V7Sn [I4/mmm], (100) surface, 4.3 Å film
functional: r²SCAN
average DOS within approximately ±0.2 eV of the Fermi level: 1.051 states/eV per atom

SnMoSe$_3$Te [Pm, No. 6], freestanding sheet, 2 layers
functional: r²SCAN+rVV10
average DOS within approximately ±0.2 eV of the Fermi level: 0.406 states/eV per atom

Sc$_2$WBiO$_8$(010) surface [Cmmm, No. 65], 3.4 Å film
functional: GGA-PBEsol
average DOS within approximately ±0.2 eV of the Fermi level: 0.085 states/eV per atom

YTi$_2$Ir$_2$(100) surface [I4/mmm, No. 139], 4.2 Å film
functional: r²SCAN
average DOS within approximately ±0.2 eV of the Fermi level: 1.095 states/eV per atom

Fe$_3$Si$_4$(010) surface [C2/m, No. 12], 5.4 Å film
functional: GGA-PBEsol
average DOS within approximately ±0.2 eV of the Fermi level: 0.871 states/eV per atom
spin polarization near the Fermi level: -9.52 %
maximum site-projected spin moment: 1.858 μ_B

LaY$_2$RhPd$_2$Sn$_3$(010) surface [Amm2, No. 38], 12.9 Å film
functional: GAM
average DOS within approximately ±0.2 eV of the Fermi level: 0.588 states/eV per atom

HfTiC2 [Pmmn]
functional: HSE
average DOS within approximately ±0.2 eV of the Fermi level: 0.097 states/eV per atom

Sc$_6$As$_2$S(110) surface [C2/m, No. 12], 7.0 Å film
functional: HSE
average DOS within approximately ±0.2 eV of the Fermi level: 0.778 states/eV per atom

Ti$_3$FeIr$_2$(110) surface [P4/mmm, No. 123], 10.3 Å film
functional: GGA-PBEsol
average DOS within approximately ±0.2 eV of the Fermi level: 0.891 states/eV per atom

Sc$_3$As$_2$S(010) surface [Immm, No. 71], 8.0 Å film
functional: r²SCAN
average DOS within approximately ±0.2 eV of the Fermi level: 0.298 states/eV per atom

ZrNi$_2$Cu(100) surface [I4/mmm, No. 139], 5.7 Å film
functional: r²SCAN+rVV10
average DOS within approximately ±0.2 eV of the Fermi level: 0.920 states/eV per atom

BaSrCuGe(11-20) surface [R3m, No. 160], 4.3 Å film
functional: r²SCAN+rVV10
average DOS within approximately ±0.2 eV of the Fermi level: 0.601 states/eV per atom

ThAsS [P4/nmm, No. 129]
functional: HSE
average DOS within approximately ±0.2 eV of the Fermi level: 0.266 states/eV per atom

NiAs-type NiPo(10-10) surface, 3.6 Å film
functional: v2-sregTM
average DOS within approximately ±0.2 eV of the Fermi level: 0.834 states/eV per atom

LaPt$_2$Zn$_4$(100) surface [P4$_2$/mnm, No. 136], 11.3 Å film
functional: HSE
remark: doubtful
average DOS within approximately ±0.2 eV of the Fermi level: 0.503 states/eV per atom

RhPt [I4$_1$/amd, No. 141]
functional: HSE12s
average DOS within approximately ±0.2 eV of the Fermi level: 1.141 states/eV per atom
⟨v$_F$⟩: 4.569 10⁵ m/s

Y$_3$Sn$_7$(100) surface [Cmmm, No. 65], 4.4 Å film
functional: r²SCAN
remark: doubtful
average DOS within approximately ±0.2 eV of the Fermi level: 0.344 states/eV per atom

HfTi$_2$Te$_6$ [P-31m, No. 162], freestanding sheet, 1 layer
functional: rev-vdW-DF2
remark: doubtful
average DOS within approximately ±0.2 eV of the Fermi level: 0.486 states/eV per atom

NbSnSe$_4$ [C2/m, No. 12], freestanding sheet, 1 layer
functional: rev-vdW-DF2
average DOS within approximately ±0.2 eV of the Fermi level: 0.452 states/eV per atom

Ba$_6$IrPt(11-20) surface [R-3, No. 148], 11.4 Å film
functional: TASK
average DOS within approximately ±0.2 eV of the Fermi level: 0.827 states/eV per atom

CaIn2Ge2 [P-3m1], (11-20) surface, 8.9 Å film
functional: r²SCAN+D3(BJ)-ATM
average DOS within approximately ±0.2 eV of the Fermi level: 0.051 states/eV per atom

Co4Cu [R-3m], (10-11) surface, 6.4 Å film
functional: GGA-PBEsol
average DOS within approximately ±0.2 eV of the Fermi level: 1.106 states/eV per atom
spin polarization near the Fermi level: -72.05 %
maximum site-projected spin moment: 1.864 μ_B

Pd$_2$Ag$_7$ [P-31m, No. 162]
functional: HSE
remark: doubtful
average DOS within approximately ±0.2 eV of the Fermi level: 0.272 states/eV per atom

SrRuSi2, (010) film, about 8 Å thick (on the ordered crystal's own axes), with Co for the outermost Ru
functional: GGA-PBEsol
average DOS within approximately ±0.2 eV of the Fermi level: 0.547 states/eV per atom